We ran HSE06-D3(BJ)//r²SCAN+rVV10 on the reaction [C6H5S]* + MoO2Cl2 → Cl* + [C6H5S]MoO2Cl at a full inhibitor layer of benzenethiol (bound by PhSH + NH2* → C6H5S* + NH3; 3.4 per nm²) on a-Si3N4 slab terminated by NH2 (4.3 nm⁻²) and NH (4.3 nm⁻²) (1.16 nm² cell) (remark: not checked against measurements; its edge-sharing tetrahedra may be unusually reactive; one patch of a glass that a learned potential made; the slab has a lower form) and found that its apparent activation energy relative to the separated reactants is 0.88 eV, its energy barrier with respect to the adsorbed state is 1.69 eV, its reaction energy with the products still adsorbed, referenced to the separated reactants is -0.65 eV and its energy of the separated products relative to the separated reactants is 0.30 eV.
When Al(iPr-amd)(C2H5)2 adsorbed on Al-terminated θ-CuAl2(001) (iPr-amd: N,N'-diisopropylacetamidinate) is calculated with r²SCAN+rVV10//rev-vdW-DF2 (remark: the same calculation in rev-vdW-DF2 missed its lab check on binding energies), the Gibbs free energy change on adsorption (harmonic) at 200 °C and 10 Pa is 0.63 eV, the Gibbs free energy change on adsorption (harmonic) at 300 °C and 10 Pa is 1.00 eV and the Gibbs free energy change on adsorption (harmonic) at 400 °C and 10 Pa is 1.37 eV.
When an In atom (bonded to 6 O; 3.90 Å from the defect) at an O vacancy holding one H (charge -1; as H on metal; the missing O was bonded to 3 In and 1 Ga; nearest metals In at 1.8 Å, In at 2.4 Å, Ga at 2.6 Å, In at 3.5 Å and In at 3.6 Å) in amorphous In-Ga-Zn-O (In:Ga:Zn = 2:1:1) is calculated with r2SCAN (remark: such values missed their lab check, which had only other elements; a learned potential made the glass; it may ionize in a larger cell; metals trap two of the electrons, and in HSE06 such forms are almost never as stable as charge +1; includes a lasting rearrangement of the glass), the indium-115 quadrupolar coupling C_Q is 230 MHz and the quadrupolar asymmetry parameter ηQ is 0.79.
When the aqueous oxidation of the Ge-Ge bond of GeH(GeH3)(SiH3)-GeH3 (a cluster model of SiGe) by HO2⁻ (3 further explicit waters, etchant at 1 mol/L, one-step oxidation) is calculated with PBE0-D3(BJ)/SMD//B3LYP-D4 (remark: this method missed its lab check; ωB97M-V's barriers for Ge and SiGe are far above those from measured etch rates), the Δ‡G at 25 °C (greatest increase from the reactants or any preceding local minimum) is 110.0 kJ/mol and the log10 k (Eyring, per bond, k in s⁻¹, 25 °C, 1 M etchant) is -6.5.